Compound	Symmetry	Method	Energy of formation [eV per atom]
K2Co3(P2O7)2·2H2O	P2_1/c, monoclinic	r2SCAN+U	-2.05
Eu5Rh2	C2/c	r²SCAN	-0.37
Sr2SeS	R3m, rhombohedral	r2SCAN+rVV10	-2.34
K2UTiSe4	P2/m, monoclinic	r2SCAN+rVV10	-1.53
LaYCuZn	F-43m, cubic	r²SCAN	-0.23
Ce5ZrN6	C2/m	r²SCAN	-1.74
YTa3O9	Pnma, orthorhombic	r²SCAN	-3.30
Ti6IrN	P-1, triclinic	r²SCAN	-0.80
MgSc5S6	C2/m	r²SCAN	-2.00
Ir2B	P6_3/mmc, hexagonal	r²SCAN	-0.15
CaAu2In2	Pnma, orthorhombic	r²SCAN	-0.59
Ba2CuFe2F14	C2/c, monoclinic	r2SCAN+U	-2.81
MoNiGe	Pnma	r²SCAN	-0.18
Ba2CuP2	C2/m, monoclinic	r2SCAN+rVV10	-1.01
La2HTe2F	P-6m2	r²SCAN	-2.27
Bi2ScCrO6	P2_1/c, monoclinic	r2SCAN+U	-2.23
Mn2PdTe6	P-31m, trigonal	r2SCAN+rVV10	-0.36
Pd3Bi2	Ibam, orthorhombic	r²SCAN	-0.26
Cr2RhPt9	P4/mmm, tetragonal	r²SCAN	-0.23
Mg2GaSi	P21/m	r²SCAN	-0.12
YAg2Ga	P6_3/mmc, hexagonal	r²SCAN	-0.33
Pt3Sn2	Cmcm, orthorhombic	r²SCAN	-0.50
Ca3PdZn3	C2/m, monoclinic	r²SCAN	-0.41
Zr2Cu3Zn9	Cmcm, orthorhombic	r²SCAN	-0.22
Zr2Nb2Pd	I4/mmm	r²SCAN	-0.30
CsLiYCl5	C2/c, monoclinic	r2SCAN+rVV10	-2.47
sodalite-type Na4Ga3Ge3O12(BH4)	-	r²SCAN	-1.65
PaCu4Si3	P4/mmm, tetragonal	r²SCAN	-0.31
CsNaCeS3	P2_1/m, monoclinic	r2SCAN+rVV10	-1.71
MgHfRh2	P4/mmm	r²SCAN	-0.89
Sc4TeSe2	Cmcm, orthorhombic	r²SCAN	-1.37
MgHf2Pd3	P4/mmm, tetragonal	r²SCAN	-0.66